amorphous In-Ga-Zn oxide (In:Ga:Zn = 1:1:2), O atom (bonded to 1 Ga and 2 Zn; 3.10 Å from the defect) at an O vacancy with one H 3.4 Å away (charge -1; as H on metal; the missing O was bonded to 1 Ga and 3 Zn; the metals nearest to the vacant site are Zn at 1.5 Å, Ga at 1.6 Å, Zn at 2.8 Å, Zn at 3.3 Å and Zn at 3.4 Å)
functional: r2SCAN
remark: not checked against measurements; a learned potential made the glass; metals trap two of the electrons, and in HSE06 such forms are almost never as stable as charge +1; without the cell's charged background, about 0.2 eV higher per unit of positive charge; with the core hole its sign may differ
initial-state oxygen 1s core-electron binding energy minus its mean value in the film without defects: 0.24 eV
defect-induced initial-state shift in the O 1s binding energy of the same atom: 0.31 eV

a-GaZnO (Ga:Zn = 2:1), O atom (bonded to 2 Ga and 1 Zn; 3.53 Å from the defect) at interstitial H (charge -1; as H on metal; nearest metals Ga at 1.6 Å, Zn at 1.8 Å, Zn at 3.0 Å, Ga at 3.4 Å and Ga at 3.4 Å)
functional: r2SCAN
remark: not checked against measurements; a learned potential made the glass; usually not the lowest form at this charge; without the cell's charged background, about 0.2 eV higher per unit of positive charge; with the core hole its sign may differ
initial-state oxygen 1s core-electron binding energy minus its mean value in the film without defects: -0.04 eV
defect-induced initial-state shift in the O 1s binding energy of the same atom: -0.03 eV

a-InGaO (In:Ga = 2:1), O atom (bonded to 4 In; 3.26 Å from the defect) at interstitial H (charge +1; as a hydroxyl; nearest metals In at 2.5 Å, In at 2.6 Å, In at 2.8 Å, Ga at 2.9 Å and In at 3.0 Å)
functional: r2SCAN
remark: not checked against measurements; a learned potential made the glass; includes a lasting rearrangement of the glass; without the cell's charged background, about 0.2 eV higher per unit of positive charge; with the core hole its sign may differ
initial-state oxygen 1s core-electron binding energy minus its mean value in the film without defects: 0.05 eV
defect-induced initial-state shift in the O 1s binding energy of the same atom: -0.05 eV

amorphous In2O3, O atom (bonded to 4 In; 3.11 Å from the defect) at an O vacancy (charge 0; the missing O was bonded to 4 In; nearest metals In at 1.9 Å, In at 2.1 Å, In at 2.3 Å, In at 2.8 Å and In at 3.9 Å)
functional: r2SCAN
remark: not checked against measurements; a learned potential made the glass; the structure isn't a minimum in HSE06; it may ionize in a larger cell; with the core hole its sign may differ
initial-state oxygen 1s core-electron binding energy minus its mean value in the film without defects: -0.18 eV
defect-induced initial-state shift in the O 1s binding energy of the same atom: 0.15 eV

amorphous In-Ga-Zn oxide (In:Ga:Zn = 1:1:4), O atom (bonded to 1 In, 1 Ga and 2 Zn; 3.72 Å from the defect) at interstitial H (charge +1; as a hydroxyl; nearest metals Zn at 2.4 Å, In at 2.5 Å, Zn at 2.5 Å, In at 2.6 Å and Zn at 2.7 Å)
functional: r2SCAN
remark: not checked against measurements; a learned potential made the glass; includes a lasting rearrangement of the glass; without the cell's charged background, about 0.2 eV higher per unit of positive charge; with the core hole its sign may differ
initial-state oxygen 1s core-electron binding energy minus its mean value in the film without defects: 0.60 eV
defect-induced initial-state shift in the O 1s binding energy of the same atom: 0.17 eV

a-GaZnO (Ga:Zn = 5:1), O atom (bonded to 3 Ga; 2.95 Å from the defect) at interstitial H (charge +1; as a hydroxyl; nearest metals Ga at 2.4 Å, Ga at 2.5 Å, Ga at 2.9 Å, Ga at 3.0 Å and Ga at 3.0 Å)
functional: r2SCAN
remark: not checked against measurements; a learned potential made the glass; without the cell's charged background, about 0.2 eV higher per unit of positive charge; with the core hole its sign may differ
initial-state oxygen 1s core-electron binding energy minus its mean value in the film without defects: 0.29 eV
defect-induced initial-state shift in the O 1s binding energy of the same atom: 0.22 eV

a-GaZnO (Ga:Zn = 1:2), O atom (bonded to 4 Zn; 3.01 Å from the defect) at an O vacancy with one H 3.9 Å away (charge -1; as H on metal; the missing O was bonded to 4 Zn; the metals nearest to the vacant site are Zn at 1.6 Å, Zn at 1.8 Å, Zn at 1.9 Å, Zn at 2.1 Å and Zn at 2.9 Å)
functional: r2SCAN
remark: not checked against measurements; a learned potential made the glass; it may ionize in a larger cell; metals trap two of the electrons, and in HSE06 such forms are almost never as stable as charge +1; without the cell's charged background, about 0.2 eV higher per unit of positive charge; with the core hole its sign may differ
initial-state oxygen 1s core-electron binding energy minus its mean value in the film without defects: -0.64 eV
defect-induced initial-state shift in the O 1s binding energy of the same atom: -0.26 eV

non-crystalline InGaZnO₄, O atom (bonded to 2 In and 1 Ga; 3.94 Å from the defect) at interstitial H (charge +1; as a hydroxyl; nearest metals Ga at 2.3 Å, In at 2.5 Å, Zn at 2.5 Å, In at 2.8 Å and In at 3.4 Å)
functional: r2SCAN
remark: not checked against measurements; a learned potential made the glass; includes a lasting rearrangement of the glass; without the cell's charged background, about 0.2 eV higher per unit of positive charge; with the core hole its sign may differ
initial-state oxygen 1s core-electron binding energy minus its mean value in the film without defects: -0.12 eV
defect-induced initial-state shift in the O 1s binding energy of the same atom: 0.04 eV